First-principles data

r2SCAN+rVV10 run on Fm-3m Pt(110) on Pm-3m NdHg(110), fit 2 finished: W_sep = 4.58 J/m2, closest atomic contact across the interface = 2.76 Å, work function of Pt minus that of NdHg = 2.10 eV